r2SCAN meta-GGA run on iridium dioxide (IrO₂) (P4₂/mnm), interstitial C diffusion, at rest C takes a site of O and pushes that atom out, at the highest saddle for diffusion in three dimensions, C next to 3 O finished: lower vibrational energy ħω of C perpendicular to the migration path (host atoms fixed) = 121 meV, energy ħω of the higher of the two C modes transverse to the diffusion path (frozen lattice) = 129 meV
r2SCAN meta-GGA run on Ta₄N₃ (I4/mmm), Cᵢ, most stable site, C next to 6 Ta finished: lowest of the three local vibrational mode energies of C (host atoms fixed) = 71 meV, second-lowest of the three local vibrational mode energies of C (host atoms fixed) = 71 meV, highest of the three localised-mode energies of carbon (frozen host) = 91 meV